Computed values

formula & symmetry & method & remark & formation energy [eV/atom] \\
\hline
Sc5O2 & No. 15 & SevenNet-l3i5 (machine-learned potential) & - & -1.82 \\
Ge6SnTe8 & R-3 & DFT (LDA) & doubtful: it includes the strain energy of another functional's geometry & 0.01 \\